Calculated properties

wurtzite gallium nitride in P63mc, hexagonal, (Sn_Ga–B_Ga) defect complex, charge +1, C1 symmetry, local vibrational mode: the 3rd highest of 7; DFT (r2SCAN) (remark: may lie within the host's longitudinal optical band); KE(defect B)/KE(mode): 0.28; fraction of the mode's kinetic energy on one N atom 1.63 Å from the defect B atom: 0.13; fraction of the mode's kinetic energy on one N atom 1.67 Å from the defect B atom: 0.11; fraction of the mode's kinetic energy on one N atom 1.65 Å from the defect B atom: 0.09; fraction of the mode's kinetic energy on one N atom 1.70 Å from the defect B atom: 0.03; angle of the mode eigenvector to the crystallographic c axis at the defect's boron atom: 64 degrees